Within r²SCAN+D3(BJ), LuBiO4 [I41/a] is found to have a CBM effective mass of 0.30 mₑ.

monoclinic magnesium tin nitride [No. 8] was studied in r2SCAN, where its CBM effective mass equals 0.15 mₑ.

Within r2SCAN, tetragonal CsRbK2Ca4Bi4 [No. 107] is found to have a CBM effective mass of 0.19 mₑ.

monoclinic Cd2HfZrN4 [No. 10] (keeping the Mg2HfZrN4 lattice) was studied in HSE06 (remark: doubtful), where its CBM effective mass equals 0.86 mₑ.

Within AM05, rhombohedral HgMg3S4 [No. 160] is found to have a CBM effective mass of 0.20 mₑ.

Within r2SCAN, tetragonal Cs3NbO4 [No. 121] is found to have a CBM effective mass of 0.52 mₑ.

Pb3Ti2SnO9 [Cm] (-4.5% uniaxial strain along [001], other dimensions held) was studied in r2SCAN, where its CBM effective mass equals 1.37 mₑ.

Within mBJ, orthorhombic Be2Zn2STe3 [No. 25] (P = 1 GPa) is found to have a CBM effective mass of 0.44 mₑ.

monoclinic InGaAl4Se6 [No. 8] (shear strain of +3.38% between the [010] and [001] directions) was studied in SCAN+rVV10 (remark: doubtful), where its CBM effective mass equals 0.54 mₑ.

Within PBEsol, sulvanite-type copper tantalum sulfide is found to have a CBM effective mass of 1.23 mₑ.

rhombohedral NaLaTl2I6 [No. 146] was studied in HSE06, where its CBM effective mass equals 1.57 mₑ.

triclinic CaCu2In2S5 [No. 1] was studied in r2SCAN, where its CBM effective mass equals 0.17 mₑ.

Within r²SCAN+D4, orthorhombic bismuth sulfochloride [No. 62] (keeping the BiSBr lattice) is found to have a CBM effective mass of 0.72 mₑ.

Within HSE06+D3(BJ), Ag2TeBr6 [R-3] is found to have a CBM effective mass of 1.76 mₑ.

Within WC, Sc2CuAgO4 [P-6m2] is found to have a CBM effective mass of 0.78 mₑ.

Within LDA, tetragonal platinum(II) sulfide [No. 131] (biaxially strained by +0.75% in the (001) plane) is found to have a CBM effective mass of 1.06 mₑ.

Ag2HgSiSTe3 [Cm] was studied in r2SCAN, where its CBM effective mass equals 0.14 mₑ.

Pb3Cd2S3Te2 [R3m] was studied in r2SCAN, where its CBM effective mass equals 0.21 mₑ.

Within r2SCAN, rhombohedral Na4HgP2 [No. 166] (uniaxially strained by +1.5% along [0001], zero transverse strain) (remark: doubtful) is found to have a CBM effective mass of 0.24 mₑ.

Within r2SCAN, tetragonal K3SiCl7 [No. 127] is found to have a CBM effective mass of 1.04 mₑ.

monoclinic Cu2InAlO4 [No. 10] was studied in mBJ, where its CBM effective mass equals 0.66 mₑ.

Within PBEsol, tetragonal Zn2GeTe4 [No. 121] is found to have a CBM effective mass of 0.40 mₑ.

orthorhombic Sc2AsSbO8 [No. 65] was studied in r²SCAN+rVV10, where its CBM effective mass equals 0.36 mₑ.

Within r2SCAN, monoclinic PbGe2Cl6 [No. 12] is found to have a CBM effective mass of 0.54 mₑ.

cubic LaSn2TaO6 [No. 225] was studied in r2SCAN, where its CBM effective mass equals 0.29 mₑ.

Within PBEsol+D3(BJ), orthorhombic Zn2Cd2SSeTe2 [No. 38] (biaxially strained by -2.4% in the (001) plane) (remark: doubtful: the differences between the cells may be largely numerical noise or rounding) is found to have a CBM effective mass of 0.08 mₑ.

Within PBEsol, orthorhombic Sr2ZrSnO6 [No. 25] is found to have a CBM effective mass of 0.36 mₑ.

C9H9ClO3 [P21] (at 1.5 GPa) was studied in r2SCAN (remark: doubtful: the k-points may have missed a band edge, or a crossing of bands), where its CBM effective mass equals 5.85 mₑ.

Within r2SCAN, tetragonal Ba5Bi2OSe [No. 123] is found to have a CBM effective mass of 0.25 mₑ.

triclinic C6Al2Cl10N2S4 [No. 2] (P = 1 GPa) was studied in r²SCAN+D4 (remark: doubtful), where its CBM effective mass equals 1.87 mₑ.

A sheet of Hg6TeS3Se2 (+1.6% biaxial strain in its plane) was studied in PBEsol, where its CBM effective mass equals 0.21 mₑ.

Within r²SCAN+rVV10, triclinic C26H34N4 [No. 2] (P = 2 GPa) is found to have a CBM effective mass of 1.92 mₑ.